Simulation summary

At the optB88-vdW level, Cs2PdH4 in P42/mnm (+3.6% uniaxial strain along [001]) shows a calculated Eg (direct) of 3.018 eV.
According to CAM-B3LYP, Ag2CO3 in P21/m (at 2.5 GPa) has a lowest ω_opt(Γ) (< 0 if imaginary) of 20.10 cm^-1.
At the EAM (force field) level, Pt₃Ag₂Cu in No. 164 (+2% strain applied along the [112̄0] axis) shows a lowest ω_opt(Γ) (< 0 if imaginary) of 33.86 cm^-1.
According to PBEsol, TiPtAg in No. 129 has a basal-plane ρλ of 14.05 10⁻¹⁶ Ω m², a ρ0 × λ (∥ c) of 23.32 10⁻¹⁶ Ω m² and a Poisson's ratio (Voigt–Reuss–Hill average) of 0.358.
According to SG4, Ca₄AgZn in No. 123 has a density of states N(E) averaged over approximately EF ± 0.2 eV of 0.932 states/eV per atom.
At the SOGGA level, NbPd₂ in No. 69 shows a density of states N(E) averaged over approximately EF ± 0.4 eV of 0.657 states/eV per atom.
At the r2SCAN level, CoPtSi₄ in No. 123 (at 3 GPa) shows a ρ0 × λ (∥ c) of 18.09 10⁻¹⁶ Ω m².
At the PBEsol level, ordered Sr₃Si₀.₅Ge₀.₅O in No. 44 (at 1 GPa) shows a lowest ω_opt(Γ) (< 0 if imaginary) of 13.93 cm^-1.
According to r2SCAN, BeCN₂ in No. 119 has an electron effective mass of 0.74 m_0.
According to MACE-MPA-0 (machine-learned potential), CdAg₂SnTe₄ in No. 121 has a modulus of rigidity (Hill average) of 10.30 GPa, a Young's modulus (Voigt–Reuss–Hill average) of 28.02 GPa, an elastic stiffness coefficient c11 of 41.16 GPa, an elastic stiffness coefficient c12 of 30.34 GPa, an elastic stiffness coefficient c13 of 29.04 GPa and an elastic stiffness coefficient c33 of 40.85 GPa.
According to WC, ordered SrLiSi₀.₅Ge₀.₅ in No. 99 has a formation enthalpy of -0.4 eV atom⁻¹.
At the PBEsol level, LiZrRhSn in No. 216 (remark: without LO-TO splitting) shows a highest Γ-point phonon frequency of 393 cm^-1.